Within hybrid DFT (HSE06), a neutral Cl vacancy in Rb2MnHgCl6 (R-3) (30-atom cell) (remark: not the ground state) is found to have a calculated widest DOS gap near the Fermi level EF of 1.119 eV, a calculated energy of the lowest unoccupied state relative to the highest occupied state of 1.050 eV, a total spin magnetic moment of the cell of 14 Bohr magnetons and a largest atomic spin magnetic moment of 4.537 Bohr magnetons.